Calculated properties

Within r2SCAN, CoFeMn14 [#123] is found to have a density of 6.67 g/cm³, an energy above competing phases of 59 meV/atom, a cohesive energy of 3.40 eV/atom and a states at Fermi level of 0.62 per eV per atom.
Within optB86b-vdW, NdTe2Se [Cmcm] is found to have a density of 6.85 g/cm³, an energy above competing phases of -20 meV/atom and a states at Fermi level of 0.17 per eV per atom.
Hg2ZnS3 [Cmc21] was studied in r2SCAN, where its density equals 6.59 g/cm³, its energy above competing phases equals 27 meV/atom and its cohesive energy equals 2.34 eV/atom.
Within r²SCAN+rVV10, AlCu2Sc6 [#71] is found to have a density of 3.84 g/cm³, an energy above competing phases of 32 meV/atom, a cohesive energy of 4.37 eV/atom and a states at Fermi level of 0.79 per eV per atom.
Within optB86b-vdW, chalcopyrite AlLiTe2 is found to have a density of 4.01 g/cm³ and an energy above competing phases of -47 meV/atom.
Within r2SCAN, CuBi2As [P4/mmm] is found to have a density of 9.43 g/cm³, an energy above competing phases of 240 meV/atom, a cohesive energy of 2.61 eV/atom and a states at Fermi level of 0.34 per eV per atom.
NdSbZr [#139] was studied in r2SCAN, where its density equals 7.32 g/cm³, its energy above competing phases equals 18 meV/atom and its states at Fermi level equals 0.85 per eV per atom.
Zr6PtSn [Pm-3] was studied in r2SCAN, where its density equals 8.47 g/cm³, its energy above competing phases equals 22 meV/atom, its cohesive energy equals 5.89 eV/atom and its states at Fermi level equals 1.08 per eV per atom.
Within r2SCAN, Bi2InNbO7 [#74] is found to have a density of 8.09 g/cm³, an energy above competing phases of 58 meV/atom and a cohesive energy of 4.94 eV/atom.
VOs [Pm-3m] was studied in r2SCAN, where its density equals 14.69 g/cm³, its energy above competing phases equals 13 meV/atom, its cohesive energy equals 6.72 eV/atom and its states at Fermi level equals 0.76 per eV per atom.
Ga3TiZn3 [#166] was studied in r2SCAN, where its density equals 6.53 g/cm³, its energy above competing phases equals 19 meV/atom, its cohesive energy equals 2.73 eV/atom and its states at Fermi level equals 0.30 per eV per atom.
Bi3AsS6 [P21/m] was studied in r2SCAN, where its density equals 5.55 g/cm³, its energy above competing phases equals 63 meV/atom and its cohesive energy equals 3.02 eV/atom.
rock-salt CHf [#225] was studied in r2SCAN, where its density equals 12.66 g/cm³, its energy above competing phases equals -79 meV/atom, its cohesive energy equals 8.07 eV/atom and its states at Fermi level equals 0.12 per eV per atom. In the lab, it shows a density of 12.6 g/cm³ (theoretical density) and a cohesive energy of 8.505 eV per atom (NaCl type).
Ni3Y2 [#64] was studied in r2SCAN, where its density equals 6.80 g/cm³, its energy above competing phases equals 11 meV/atom, its cohesive energy equals 4.79 eV/atom and its states at Fermi level equals 0.65 per eV per atom.
herzenbergite (SSn) was studied in rev-vdW-DF2, where its density equals 5.09 g/cm³ and its energy above competing phases equals -123 meV/atom. Experiment gives it a density of 5.08 g/cm³ (orthorhombic).
Ba16BeI48Mn7 [#2] was studied in r²SCAN+U+rVV10, where its density equals 5.04 g/cm³ and its energy above competing phases equals 18 meV/atom.
In5LiS8 [#216] was studied in r2SCAN, where its density equals 4.40 g/cm³, its energy above competing phases equals -11 meV/atom and its cohesive energy equals 3.54 eV/atom.
diopside (CaMgSi2O6) [C2/c] was studied in r2SCAN, where its density equals 3.27 g/cm³, its energy above competing phases equals -16 meV/atom and its cohesive energy equals 6.21 eV/atom. Experiment gives CaMgSi2O6 (C2/c) a density of 3.277 g/cm³ (diopside, 298 K, X-ray diffraction).
Within r²SCAN+rVV10, Cs3FTe [#221] is found to have a density of 4.70 g/cm³, an energy above competing phases of -50 meV/atom and a cohesive energy of 3.12 eV/atom.
In2TeS4 [I4/m] was studied in r2SCAN, where its density equals 4.31 g/cm³, its energy above competing phases equals 47 meV/atom and its cohesive energy equals 3.20 eV/atom.
Within r²SCAN+rVV10, CdCu2S4Sn [#82] is found to have a density of 4.83 g/cm³, an energy above competing phases of 11 meV/atom and a cohesive energy of 3.69 eV/atom. When CdCu2S4Sn (tetragonal, I-42m) is measured, the density is 4.77 g/cm³ (X-ray density).
M'-type GdO4Ta was studied in r²SCAN+rVV10, where its density equals 8.90 g/cm³, its energy above competing phases equals -67 meV/atom and its cohesive energy equals 7.54 eV/atom.
Within r²SCAN+rVV10, HoInTe2 [#166] is found to have a density of 6.76 g/cm³, an energy above competing phases of 21 meV/atom and a states at Fermi level of 0.02 per eV per atom.
Ni2PdTe4 [#227] was studied in PBEsol, where its density equals 7.83 g/cm³, its energy above competing phases equals 21 meV/atom and its states at Fermi level equals 0.63 per eV per atom.